{"compound": "Na2Ga2SSe3", "space_group": "P3m1", "system": "in the In2Ga2SSe3 lattice", "method": "PBE+D3(BJ)", "average distance from each atom to its closest neighbor [angstrom]": 2.663, "avg. NN distance at the Na site (4 neighbors) [angstrom]": 2.852}
{"compound": "Ag2LiCl2Br", "space_group": "P3m1", "method": "hybrid DFT (HSE06)", "computed min. direct gap [eV]": 3.279}